First-principles data

tetragonal CuKH2 (I-42d)
functional: DFT (r2SCAN)
lattice constant a: 5.339 Å
lattice constant c: 7.486 Å

cubic SrGeF6(1 1 0) surface (Fm-3m), thickness t = 8.9 Å
functional: HISS
electron affinity: 2.43 eV

trigonal Zn5MgTe6 (P3m1), Al atom occupying a Zn lattice site (Al_Zn) (site 2 of 5), 1 of 15 replaced
functional: DFT (r2SCAN)
remark: doubtful
total spin magnetic moment of the cell: 0.012 μB
highest spin magnetic moment among all atomic sites: 0.001 μB

monoclinic NbTi3Ge5Si3 (P2), neutral Ti vacancy (V_Ti) (next to 5 Ge, 2 Nb, 5 Si and 2 Ti), 36-atom supercell, referenced to the pure elements
functional: hybrid DFT (HSE06)
remark: doubtful: it includes the strain energy of another functional's geometry
defect formation enthalpy ΔH_f: 4.01 eV

CsPdBr3 (C2/m)
functional: DFT-PBEsol
lowest zone-center optical phonon frequency (negative if imaginary): 22.77 cm-1

monoclinic Ga2InSb3 (C2), Hg atom occupying an In lattice site (Hg_In), 1 of 6 replaced
functional: DFT (r2SCAN)
remark: doubtful: it includes the strain energy of another functional's geometry
energy of substitution: 0.29 eV

HgTeSe2, sheet
functional: HSE12
calculated largest energy gap near the Fermi level: 2.456 eV
calculated E_gap (HOMO-LUMO): 2.456 eV

orthorhombic Mo5W6Nb(0 0 1) surface (Immm), thickness t = 13.4 Å
functional: PET-OMAD-S (machine-learned potential)
surface energy γ: 3.27 J m-2

CeCoSb2 (P4/nmm), (100) surface, 6.5 Å film
functional: DFT-PBEsol
electron work function: 3.72 eV

rhombohedral Ni2PdSi4 (R-3m)
functional: HSE12
remark: doubtful
electronic density of states near the Fermi level (within about 0.4 eV): 0.190 states/eV per atom

NbCrN (P4/nmm), neutral B interstitial, 24-atom cell, from the pure elements
functional: DFT (r2SCAN)
defect formation enthalpy ΔH_f: 1.81 eV

cubic CuAuYMg(1 1 0) surface (F-43m), thickness t = 4.7 Å
functional: DFT-PBEsol
surface energy γ: 1.12 J m-2

monoclinic ordered MoS1.75Te0.25 (Cm)
functional: r2SCAN+D3(BJ)
calculated largest energy gap near the Fermi level: 0.692 eV
calculated E_gap (HOMO-LUMO): 0.692 eV

Hf4ZrS10 (P-3m1)
functional: SG4
calculated largest energy gap near the Fermi level: 0.880 eV
calculated E_gap (HOMO-LUMO): 0.880 eV

rhombohedral Ni3Si4(11-20) surface (R-3m), thickness t = 7.2 Å
functional: DFT (r2SCAN)
average nearest-neighbour interatomic distance: 2.252 Å
vertical distance between the film's topmost and bottommost nuclei: 5.611 Å
minimum nearest-neighbour distance: 2.199 Å

monoclinic Pt3PdO2Cl4 (C2/m)
functional: DFT (r2SCAN)
volume: 20.6 A^3/atom